Cu2O(100) with 5.6 bridging OH per nm² (a model of copper's native oxide), carrying the product of O-H* + RuCpEt(CO)2 → O-RuEt(CO)2* + CpH, H2 adsorbed, lateral cell area: 1.43 nm²
functional: transition-state theory on HSE06-D3(BJ)//r²SCAN+rVV10
remark: not checked against measurements; the precursor's own reaction is doubtful
log10(k_des/s⁻¹) for molecular desorption at 150 °C: 12.9
log10(k_des/s⁻¹) for molecular desorption at 250 °C: 12.9
log10(k_des/s⁻¹) for molecular desorption at 350 °C: 12.9
log10(k_des/s⁻¹) for molecular desorption at 450 °C: 12.8

bare (110) face of tungsten, bis(cyclopentadienyl)dimethylhafnium adsorbed on a full inhibitor layer of butanethiol (bound by BuSH → C4H9S* + ½ H2; 6.1 per nm²), lateral cell area: 1.48 nm²
functional: transition-state theory on optB88-vdW//r²SCAN+rVV10
remark: not checked against measurements; with estimated vibrations
log10(k_des/s⁻¹) for molecular desorption at 150 °C: 12.0

bare Ru(0001), (cyclopentadienyl)tris(dimethylamido)hafnium adsorbed on a full inhibitor layer of butyl(dimethylamino)dimethylsilane (bound by SiMe2(nBu)(NMe2) → SiC8H20N* + ½ H2; 1.9 per nm²), 1.57 nm² cell
functional: transition-state theory on rev-vdW-DF2//r²SCAN+rVV10
remark: not checked against measurements; with estimated vibrations
log10(k_des/s⁻¹) for molecular desorption at 150 °C: 12.4

amorphous SiO2 with 4.1 OH per nm² after the reaction O-H* + CoCp(CO)2 → O-Co(CO)2* + CpH, H2 adsorbed, lateral cell area: 1.45 nm²
functional: transition-state theory on rev-vdW-DF2//r²SCAN+rVV10
remark: not checked against measurements; one patch of a glass that a learned potential made; the precursor's own reaction is doubtful; the slab has a lower form
log10(k_des/s⁻¹) for molecular desorption at 150 °C: 12.5
log10(k_des/s⁻¹) for molecular desorption at 250 °C: 12.4
log10(k_des/s⁻¹) for molecular desorption at 350 °C: 12.3
log10(k_des/s⁻¹) for molecular desorption at 450 °C: 12.2

amorphous Al2O3 with 7.2 OH/nm², isopropoxodimethylaluminium adsorbed on a full inhibitor layer of (dimethylamino)trimethylsilane (bound by SiMe3(NMe2) + H* → SiC3H9* + C2H7N; 2.7 per nm²), lateral cell area: 1.11 nm²
functional: transition-state theory on HSE06-D3(BJ)//r²SCAN+rVV10
remark: not checked against measurements; one patch of a glass that a learned potential made; the slab has a lower form; with estimated vibrations
log10(k_des/s⁻¹) for molecular desorption at 150 °C: 6.7
log10(k_des/s⁻¹) for molecular desorption at 250 °C: 9.6
log10(k_des/s⁻¹) for molecular desorption at 350 °C: 11.5

bare TiN(100) surface, dicarbonyl(methylcyclopentadienyl)(nitrosyl)molybdenum adsorbed on a full inhibitor layer of bis(dimethylamino)dimethylsilane (bound by SiMe2(NMe2)2 → SiC4H12N* + C2H6N*; 1.1 per nm²), lateral cell area: 1.78 nm²
functional: transition-state theory on rev-vdW-DF2//r²SCAN+rVV10
remark: not checked against measurements; it binds more strongly between the inhibitors; with estimated vibrations
log10(k_des/s⁻¹) for molecular desorption at 150 °C: 8.6

bare (111) face of copper, HfCl4 adsorbed on a full inhibitor layer of methanesulfonic acid (bound by MeSO3H → CH3SO3* + ½ H2; 5.4 per nm²), lateral cell area: 1.48 nm²
functional: transition-state theory on rev-vdW-DF2//r²SCAN+rVV10
remark: not checked against measurements; the reference layer relaxed to a lower form; with estimated vibrations
log10(k_des/s⁻¹) for molecular desorption at 250 °C: 8.7
log10(k_des/s⁻¹) for molecular desorption at 350 °C: 10.0

hydroxylated rutile SnO2(110), with 4.7 terminal OH and 4.7 bridging OH per nm², tricarbonyl(trimethylenemethane)ruthenium adsorbed on a full inhibitor layer of (dimethylamino)trimethylsilane (bound by SiMe3(NMe2) + H* → SiC3H9* + C2H7N; 2.3 per nm²), 1.29 nm² cell
functional: transition-state theory on optB88-vdW//r²SCAN+rVV10
remark: not checked against measurements; sensitive to the slab's thickness; with estimated vibrations
log10(k_des/s⁻¹) for molecular desorption at 150 °C: 12.7

amorphous HfO2 with 6.7 OH per nm², HfI4 adsorbed on a full inhibitor layer of (dimethylamino)trimethylsilane (bound by SiMe3(NMe2) + H* → SiC3H9* + C2H7N; 2.5 per nm²), less one molecule per cell,, 1.19 nm² cell
functional: transition-state theory on ωB97M-V//r²SCAN+rVV10
remark: not checked against measurements; it binds more strongly between the inhibitors; one patch of a glass that a learned potential made; with estimated vibrations
log10(k_des/s⁻¹) for molecular desorption at 150 °C: -4.1
log10(k_des/s⁻¹) for molecular desorption at 250 °C: 0.2
log10(k_des/s⁻¹) for molecular desorption at 350 °C: 3.2

bare Pt(111), HfCl4 adsorbed on a full inhibitor layer of butanal (bound by butanal → C4H7O* + ½ H2; 5.4 per nm²), 1.67 nm² cell
functional: transition-state theory on optB88-vdW//r²SCAN+rVV10
remark: not checked against measurements; the adsorbed precursor has a lower state, perhaps behind a barrier; the reference layer relaxed to a lower form; with estimated vibrations
log10(k_des/s⁻¹) for molecular desorption at 150 °C: 11.8
log10(k_des/s⁻¹) for molecular desorption at 250 °C: 12.7

Cl/NH-terminated β-Si3N4(0001) (6.0 Cl nm⁻², 6.0 NH nm⁻²), (cyclopentadienyl)tris(dimethylamido)hafnium adsorbed, lateral cell area: 1.50 nm²
functional: transition-state theory on optB88-vdW//r²SCAN+rVV10
remark: not checked against measurements
log10(k_des/s⁻¹) for molecular desorption at 150 °C: 10.6
log10(k_des/s⁻¹) for molecular desorption at 250 °C: 12.2

hydroxylated wurtzite ZnO(0001), with 5.6 bridging OH per nm², bis(ethylcyclopentadienyl)ruthenium adsorbed on a full inhibitor layer of butanethiol (bound by BuSH + OH* → C4H9S* + H2O; 5.5 per nm²), less one molecule per cell,, 1.44 nm² cell
functional: transition-state theory on HSE06-D3(BJ)//r²SCAN+rVV10
remark: not checked against measurements; the polar slab has an unscreened field; with estimated vibrations
log10(k_des/s⁻¹) for molecular desorption at 150 °C: 12.8

hydrogen-terminated silicon (110) surface with one H atom on each topmost Si, Mo(CO)6 adsorbed, lateral cell area: 1.25 nm²
functional: transition-state theory on HSE06-D3(BJ)//r²SCAN+rVV10
remark: not checked against measurements
log10(k_des/s⁻¹) for molecular desorption at 150 °C: 12.7

OH-covered wurtzite CoO(0001) (5.7 bridging OH/nm²) as a model for the native oxide on Co, HfCl4 adsorbed on a full inhibitor layer of 3-hexyne (bound by hexyne + H* → C6H11*; 2.8 per nm²), lateral cell area: 1.40 nm²
functional: transition-state theory on HSE06-D3(BJ)//r²SCAN+rVV10
remark: not checked against measurements; with estimated vibrations
log10(k_des/s⁻¹) for molecular desorption at 150 °C: 12.6

bare Mo(110), bis(ethylbenzene)molybdenum adsorbed on a full inhibitor layer of butylphosphonic acid (bound by BuPO3H2 → PC4H10O3* + ½ H2; 5.9 per nm²), less one molecule per cell,, 1.54 nm² cell
functional: transition-state theory on optB88-vdW//r²SCAN+rVV10
remark: not checked against measurements; the reference layer relaxed to a lower form; with estimated vibrations
log10(k_des/s⁻¹) for molecular desorption at 150 °C: 9.8
log10(k_des/s⁻¹) for molecular desorption at 250 °C: 11.5
log10(k_des/s⁻¹) for molecular desorption at 350 °C: 12.6

amorphous WO3 with 4.1 OH per nm² (a model of tungsten's native oxide), carrying the product of O-H* + Ru(acac)3 → O-Ru(acac)2* + Hacac, H2 adsorbed, 1.46 nm² cell
functional: transition-state theory on HSE06-D3(BJ)//r²SCAN+rVV10
remark: not checked against measurements; one patch of a glass that a learned potential made; the precursor's own reaction is doubtful
log10(k_des/s⁻¹) for molecular desorption at 450 °C: 13.1